r2SCAN run on Ga4HgP4Se (space group R3m, #160), (0001) surface, terminated by half a plane of Hg, with P beneath and, on the other side, terminated by half a plane of Hg, with Se beneath finished: mean surface excess energy per unit area = 0.76 J m⁻², mean tensile surface stress τ (in-plane average) = 0.9 N/m
r2SCAN run on Ga3MgSr (space group I-4m2, #119), (001) surface, Sr-terminated, with Ga beneath and, on the other side, Ga-terminated, with MgGa beneath finished: mean surface excess energy per unit area = 1.09 J m⁻², mean tensile surface stress τ (in-plane average) = 0.3 N/m